compound & case & method & remark & lowest segregation energy relative to an interstitial site in bulk NiAl (negative = favored) [eV] \\
\hline
NiAl (CsCl prototype), Σ5 (310)[001] symmetric tilt grain boundary, interstitial F & one impurity atom per 0.78 nm² & RPBE & not checked against measurements & -2.04 \\